Calculated properties

Formula & Case & Functional & Remark & Result \\
\hline
β-Si3N4(0001) with 6.0 NH2 and 6.0 NH per nm² & band of the bend of NH bonded to two Si (the lower in wavenumber of 2 such; 3 modes per cell) at the reacting site before the step N-H* + HfBr4 → N-HfBr3* + HBr, 1.5 nm² cell & rev-vdW-DF2 & such values missed their lab check in r2SCAN+rVV10 & intensity-weighted centroid of the harmonic frequencies 784 cm-1 \\
the aqueous conversion of [As(C2O4)2(OH)2]⁻ (octahedral, singlet, ligand bound by 4 carboxyl O) to [As(C2HO4)(C2O4)(OH)3]⁻ (octahedral, singlet, ligand bound by 3 carboxyl O, protonated at carboxyl O) & balanced by liquid water; ligand, in any protonation state: oxalate & PBE0-D3(BJ)/SMD//B3LYP-D4 with no outer waters & not checked against measurements & standard Gibbs energy difference (products − reactants) at 25 °C 31.6 kJ/mol \\